Computed values

We ran r2SCAN on r2SCAN+rVV10 geometries on a Si atom (in C2H6ClSi; bonded to 2 C and Cl, and to Rh of the surface) of reacted SiMe2Cl2 (split into C2H6ClSi (on Rh) and Cl (on Rh)) on bare Rh(111) (coverage 1.01 per nm²) (remark: other products may be lower) and found that its Bader atomic charge q(Si) in the electronic ground state is 2.34 e, its net Bader charge of the core-ionized silicon atom, core-hole charge included is 1.27 e and its gain in QTAIM electron population of the adsorbate due to the core hole (exaggerates the charge transfer) is 1.17.
When Si_In at the ISF on the (111) plane in InSb (F-43m) (charge +1) is calculated with r2SCAN (VASP), the Q_Bader(Si), site nearest the fault plane is 0.2 e, the closest silicon–antimony contact at the position nearest the plane of the fault is 2.646 Å, the off-center displacement of Si at the site closest to the fault plane is 0.02 Å, the Bader charge of Si far from the fault is 0.2 e, the distance from Si to its nearest Sb neighbor in the bulk-like region far from the fault is 2.648 Å and the off-center displacement of Si far from the fault is 0.00 Å.
When a Si atom (bonded to 2 N and 2 C) of intact adsorbed SiMe2(NMe2)2 on bare Co(0001) (coverage 1.19 per nm²) is calculated with r2SCAN on r2SCAN+rVV10 geometries (remark: the hole is probably overscreened in this small cell), the net Bader charge of the core-ionized silicon atom, core-hole charge included is 2.32 e and the gain in QTAIM electron population of the adsorbate due to the core hole (exaggerates the charge transfer) is 0.47.
We ran r2SCAN on r2SCAN+rVV10 geometries on a Si atom (in H4NSi3; bonded to H and N, and to 2 Ru and 2 Al of the surface) of reacted trisilylamine (split into H4NSi3 (on Al and Ru) and 5 × H (on Ru)) on bare RuAl(110) (coverage 1.00 per nm²) (remark: other products may be lower) and found that its Bader atomic charge q(Si) in the electronic ground state is 1.34 e, its net Bader charge of the core-ionized silicon atom, core-hole charge included is 0.59 e and its gain in QTAIM electron population of the adsorbate due to the core hole (exaggerates the charge transfer) is 1.33.
We ran r2SCAN on r2SCAN+rVV10 geometries on a Si atom (bonded to 2 H and N, and to 2 Ni and Si of the surface) of intact adsorbed SiH3(NiPr2) on clean (010) face of orthorhombic NiSi (Pnma, shortest axis b) (coverage 0.89 per nm²) (remark: the thin slab distorts; the surface is metastable, as it has a lower form) and found that its Bader atomic charge q(Si) in the electronic ground state is 2.27 e, its net Bader charge of the core-ionized silicon atom, core-hole charge included is 1.20 e and its gain in QTAIM electron population of the adsorbate due to the core hole (exaggerates the charge transfer) is 1.28.
When a vacancy on the germanium sublattice in zinc blende Si0.5Ge0.5 (an ordered alloy, charge 0, atom: Si with 4 Ge at 2.38 to 2.41 Å, 4.7 Å from the defect) is calculated with DFT-r2SCAN (remark: metastable, as the same atoms form a lower defect), the ground-state q_Bader(Si) is 0.36 e and the Bader charge difference Δq of Si (defective minus pristine crystal) is 0.01 e.
We ran r2SCAN on r2SCAN+rVV10 geometries on a Si atom (in C3H8ClOSi; bonded to O, C and Cl, and to O of the surface) of the adsorbed product of the step O-Si(nPr)Cl2* + H2O → O-Si(nPr)Cl(OH)* + HCl (earlier: Si(nPr)Cl3 binds at O-H and loses Cl as HCl) on (101) face of alpha-cristobalite SiO2 carrying 4.9 hydroxyls per square nanometre as single silanols (coverage 0.61 per nm²) (remark: the product may have lower forms) and found that its Bader atomic charge q(Si) in the electronic ground state is 3.02 e, its net Bader charge of the core-ionized silicon atom, core-hole charge included is 2.65 e and its gain in QTAIM electron population of the adsorbate due to the core hole (exaggerates the charge transfer) is 0.22.
We ran r2SCAN on r2SCAN+rVV10 geometries on a surface Si atom (bonded to 4 Ti and Si, and to Al of the adsorbate; level with the adsorbate-free surface's top heavy atom) beside intact adsorbed AlEt3 on bare C54-TiSi2(001) (coverage 0.64 per nm²) (remark: the thin slab distorts; the surface is metastable, as it has a lower form) and found that its Bader atomic charge q(Si) in the electronic ground state is -0.95 e and its net Bader charge of the core-ionized silicon atom, core-hole charge included is -1.33 e.
We ran r2SCAN on r2SCAN+rVV10 geometries on a surface Si atom (bonded to 3 Si, and to Pt of the adsorbate; 0.2 Å below the adsorbate-free surface's top heavy atom) beside intact adsorbed Pt(MeCp)Me3 on clean Si(100)-p(2×2) with buckled dimers (coverage 0.85 per nm²) (remark: partly dissociated, with a bond stretched by over 18%; at best metastable, as a reacted form is lower) and found that its Bader atomic charge q(Si) in the electronic ground state is 0.40 e and its net Bader charge of the core-ionized silicon atom, core-hole charge included is -1.09 e.
We ran DFT-r2SCAN on a vacancy of O in ZrSiO4 (I41/amd) (charge 0) (remark: the vacancy's electrons may be shared out unevenly) and found that its Bader charge on a single Si atom at 1.4 Å from the defect centre is 1.92 e, its Bader charge on a single Zr atom at 2.1 Å from the defect centre is 2.65 e, its Bader charge on a single Zr atom at 2.3 Å from the defect centre is 2.66 e, its average Bader charge of 2 O atoms 2.4 Å from the defect center is -1.49 e, its average Bader charge of 2 O atoms 2.7 Å from the defect center is -1.47 e and its average Bader charge of 4 O atoms 2.8 Å from the defect center is -1.49 e.
We ran r2SCAN on r2SCAN+rVV10 geometries on a surface Si atom (bonded to 3 Co and 3 Si, and to C of the adsorbate; 0.1 Å below the adsorbate-free surface's top heavy atom) beside intact adsorbed CF3 on clean Si-Co-Si trilayer-terminated CoSi2(111) (coverage 0.91 per nm²) (remark: at best metastable, as a reacted form is lower) and found that its Bader atomic charge q(Si) in the electronic ground state is 0.95 e and its net Bader charge of the core-ionized silicon atom, core-hole charge included is -0.04 e.
When a Si atom (bonded to N and 3 C) of intact adsorbed SiMe3(NMe2) on Ru(0001), with a quarter layer of O in hcp hollows (2×2) (coverage 0.99 per nm²) is calculated with r2SCAN on r2SCAN+rVV10 geometries (remark: the hole is probably overscreened in this small cell), the net Bader charge of the core-ionized silicon atom, core-hole charge included is 2.08 e and the gain in QTAIM electron population of the adsorbate due to the core hole (exaggerates the charge transfer) is 0.37.
When Si on Mo's site in MoN (Pnma) is calculated with DFT-r2SCAN, the Bader charge on Si is 3.03 e, the Si site moment, m(Si) is 0.0 μ_B, the V_rel is -3.2 Å^3 and the minimum Si-N distance is 1.92 Å.
We ran r2SCAN on r2SCAN+rVV10 geometries on a surface Si atom (bonded to H and 2 C, and to O of the adsorbate; 0.3 Å above the adsorbate-free surface's top heavy atom) beside adsorbed atomic O on Si-face 4H-SiC(0001) with 1 ML of H in on-top sites (coverage 1.02 per nm²) (remark: at best metastable, as a reacted form is lower; a bond of the surface opens) and found that its Bader atomic charge q(Si) in the electronic ground state is 2.86 e and its net Bader charge of the core-ionized silicon atom, core-hole charge included is 2.24 e.
We ran DFT-r2SCAN on carbon at the nitrogen position in sinoite (Si2N2O) (charge +1) and found that its average Bader charge of 2 Si atoms 3.2 Å from the defect center is 3.13 e and its Bader charge on a single Si atom at 3.5 Å from the defect centre is 3.13 e.
When silicon diffusion via vacancies in WC (P-6m2) (on W's site, paired with a vacancy of W) is calculated with DFT-r2SCAN, the QTAIM charge of Si in the ground-state configuration is 2.74 e, the magnetic moment of Si in the lowest-energy state is 0.0 μ_B, the relaxation volume in the lowest-energy state is -0.3 Å^3 and the shortest Si–C interatomic distance in the most stable configuration is 1.79 Å.
We ran r2SCAN on r2SCAN+rVV10 geometries on a surface Si atom (bonded to 4 N, and to N of the adsorbate; 1.7 Å below the adsorbate-free surface's top heavy atom) beside intact adsorbed N2H4 on Si3N4 (amorphous, 4.3 NH2 + 4.3 NH per nm²) (coverage 0.86 per nm²) (remark: one small patch, and a learned potential made the glass; the surface is metastable, as it has a lower form) and found that its Bader atomic charge q(Si) in the electronic ground state is 3.06 e and its net Bader charge of the core-ionized silicon atom, core-hole charge included is 2.88 e.
When an excess Si atom in non-crystalline Ta50N32O18 (relaxed from the largest voids, mean over sites) is calculated with DFT-r2SCAN (remark: a learned potential made the glass), the electrons lost by Si at its resting site (Bader analysis) is 1.24 e, the atoms-in-molecules (AIM) volume of Si at its stable site is 10.6 Å^3, the on-site magnetic moment of silicon in its relaxed configuration is 0.0 μ_B and the separation of the silicon atom from its closest neighbor in the relaxed state is 1.82 Å.
We ran DFT-r2SCAN on Si substituting for N at the unstable stacking fault for 1/2[1-10] slip on (110) in TiN (Fm-3m) and found that its Q_Bader(Si), site nearest the fault plane is -0.56 e, its d_min(Si–X) at the site nearest the fault plane, X = any neighboring atom is 1.87 Å, its Bader charge of Si far from the fault is -1.20 e, its shortest bond length of Si in the bulk-like region away from the fault is 2.258 Å and its ΔV_rel at a site remote from the fault plane is 12.6 Å^3.
When a Si atom (bonded to H and 3 N) of intact adsorbed SiH(NMe2)3 on amorphous Al2O3 bearing 7.2 fluorine atoms per square nanometer (coverage 0.90 per nm²) is calculated with r2SCAN on r2SCAN+rVV10 geometries (remark: one small patch, and a learned potential made the glass; the surface is metastable, as it has a lower form), the Bader atomic charge q(Si) in the electronic ground state is 2.95 e, the net Bader charge of the core-ionized silicon atom, core-hole charge included is 2.65 e and the gain in QTAIM electron population of the adsorbate due to the core hole (exaggerates the charge transfer) is 0.08.
When a Si atom (bonded to 3 H and Cl, and to 2 Cu of the surface) of intact adsorbed SiH3Cl on bare Cu(111) (coverage 1.14 per nm²) is calculated with r2SCAN on r2SCAN+rVV10 geometries (remark: at best metastable, as a reacted form is lower), the Bader atomic charge q(Si) in the electronic ground state is 2.13 e, the net Bader charge of the core-ionized silicon atom, core-hole charge included is 1.01 e and the gain in QTAIM electron population of the adsorbate due to the core hole (exaggerates the charge transfer) is 1.05.
When silicon at the aluminum position in NiAl (Pm-3m) is calculated with DFT-r2SCAN, the Bader charge on Si is 0.16 e, the Si site moment, m(Si) is 0.0 μ_B, the V_rel is -2.1 Å^3, the minimum Si-Ni distance is 2.40 Å and the minimum Si-Al distance is 2.89 Å.
We ran r2SCAN on r2SCAN+rVV10 geometries on a Si atom (in Cl3Si; bonded to 3 Cl, and to O of the surface) of reacted SiCl4 (split into Cl3Si (on Ir and O) and Cl (on Ir)) on Ir(111), with a quarter layer of O in fcc hollows (2×2) (coverage 0.98 per nm²) (remark: other products may be lower) and found that its Bader atomic charge q(Si) in the electronic ground state is 2.97 e, its net Bader charge of the core-ionized silicon atom, core-hole charge included is 2.53 e and its gain in QTAIM electron population of the adsorbate due to the core hole (exaggerates the charge transfer) is 0.67.
We ran DFT-r2SCAN on a complex of carbon at the oxygen position and silicon at the hafnium position in ordered Hf0.5Zr0.5O2 (Pc) (polar orthorhombic phase, Hf and Zr in alternate (001) planes, charge -2, on the O site with 2 Hf at 2.13 to 2.25 Å and 2 Zr at 2.13 to 2.26 Å, atom: Si with 3 O at 1.68 to 1.71 Å and 1 C at 1.82 Å, part of the defect) and found that its ground-state q_Bader(Si) is 2.99 e.